Calculated properties

Task: estimate the SCAN result for NbRuRhCu (space group Pmmm) (with the lattice vectors of NbRuNiCu).
Answer: density of states within about 0.2 eV of the Fermi level 0.842 states/eV per atom and mean Fermi velocity 2.940 10⁵ m/s

Task: estimate the revTPSS result for ZrS (space group P-62m).
Answer: density of states within about 0.2 eV of the Fermi level 0.308 states/eV per atom

Q: What does DFT (r2SCAN) give for ZrNbSb (space group I4/mmm) (-2% (100) biaxial strain)?
A: The density of states within about 0.2 eV of the Fermi level is 0.500 states/eV per atom, the energy relative to the unstrained cell is 7.841 meV/atom and the mean in-plane stress, positive in tension is -2.937 GPa.

Task: estimate the DFT-LDA result for Mo2CuGa (space group Pmmm).
Answer: density of states within about 0.2 eV of the Fermi level 0.553 states/eV per atom and mean Fermi velocity 5.266 10⁵ m/s

Task: estimate the DFT (r2SCAN) result for Zn<sub>3</sub>Sc<sub>2</sub>Os (space group P4/mmm) (remark: doubtful).
Answer: density of states within about 0.2 eV of the Fermi level 0.330 states/eV per atom

Task: estimate the DFT (PBEsol) result for Pd<sub>5</sub>ZnP (space group P4/mmm).
Answer: density of states within about 0.2 eV of the Fermi level 0.415 states/eV per atom

Q: What does DFT (PBEsol) give for Ta<sub>3</sub>In (space group Pm-3n) (external pressure of 6 GPa)?
A: The density of states within about 0.2 eV of the Fermi level is 1.433 states/eV per atom.

Task: estimate the hybrid DFT (HSE06) result for Cu2Zn4GeSi (space group P-6m2).
Answer: density of states within about 0.2 eV of the Fermi level 0.260 states/eV per atom

Q: What does r2SCAN+SOC give for TaVB4 (space group Immm)?
A: The density of states within about 0.2 eV of the Fermi level is 0.379 states/eV per atom.

Task: estimate the LAK result for NiAs-type TiAs (space group P6<sub>3</sub>/mmc) (applied [11-20]–[1-100] shear of +4.5%).
Answer: density of states within about 0.2 eV of the Fermi level 0.758 states/eV per atom, mean Fermi velocity 3.163 10⁵ m/s, energy relative to the unstrained cell 6.408 meV/atom and shear stress 2.487 GPa

Task: estimate the DFT (PBEsol) result for YFe<sub>2</sub>GeSi (space group I4mm).
Answer: density of states within about 0.2 eV of the Fermi level 0.970 states/eV per atom, spin polarisation near the Fermi level -21.00 % and largest spin moment on one atom 0.186 μB

Q: What does DFT (r2SCAN) give for Hf<sub>3</sub>Ru<sub>2</sub>Co (space group P4/mmm)?
A: The density of states within about 0.2 eV of the Fermi level is 0.496 states/eV per atom.

Task: estimate the r2SCAN-L result for BaCaAlAu2 (space group I-4m2).
Answer: density of states within about 0.2 eV of the Fermi level 0.663 states/eV per atom

Q: What does mBEEF give for ScRhAu<sub>2</sub> (space group P4/mmm) (uniaxial strain ε = +1.5% along [110])?
A: The density of states within about 0.2 eV of the Fermi level is 0.133 states/eV per atom, the energy relative to the unstrained cell is 1.196 meV/atom and the uniaxial stress, positive in tension is 1.658 GPa.

Q: What does DFT-LDA give for FeCoS<sub>2</sub> (space group P-4m2)?
A: The density of states within about 0.2 eV of the Fermi level is 0.411 states/eV per atom and the mean Fermi velocity is 3.887 10⁵ m/s.

Q: What does TM give for MnCu<sub>2</sub>Al (space group Fm-3m) (with the lattice vectors of MnNi<sub>2</sub>Al)?
A: The density of states within about 0.2 eV of the Fermi level is 0.318 states/eV per atom, the mean Fermi velocity is 7.591 10⁵ m/s, the spin polarisation near the Fermi level is 1.82 % and the largest spin moment on one atom is 3.314 μB.
When unstrained MnCu2Al (Heusler, Fm-3m) is measured, the ordered moment is 4 μB (for Mn).